scalar-relativistic r²SCAN predicts that the Rb–Rh pair (neutral atoms, isolated) (lowest electronic state found, spin-unrestricted) has an expectation value of S² (0.7 Å apart) of 0.00, an expectation value of S² (0.8 Å apart) of 0.00, an expectation value of S² (0.9 Å apart) of 0.00, an expectation value of S² (1 Å apart) of 0.00, an expectation value of S² (1.1 Å apart) of 0.00 and an expectation value of S² (1.2 Å apart) of 0.00.
scalar-relativistic r²SCAN gives an isolated pair of neutral Ne and Mn atoms (lowest electronic state found, spin-unrestricted) an expectation value of S² (2.6 Å apart) of 8.78, an expectation value of S² (2.8 Å apart) of 8.78, an expectation value of S² (3 Å apart) of 8.78 and an expectation value of S² (3.25 Å apart) of 8.78.